Calculated properties

According to r²SCAN, CsGeBr₂Cl (Cm) has a mean Cl NN distance of 2.339 angstrom and a mean Br NN distance of 2.568 angstrom.

At the r²SCAN level, Cs₂SiCl₅F (I4mm) (remark: doubtful) shows a hole eff. mass (directional harmonic avg.) of 2.112 mₑ.

According to HSE06, a two-dimensional structure of ordered In₀.₅Ga₀.₅S has a computed band-gap energy of 2.78 eV.

According to PBE, the NbMnAs₂ (101̄0) surface (P3̄m1) (12.4 Å film) has a magnetic moment per atom of 0.83 μ_B/atom.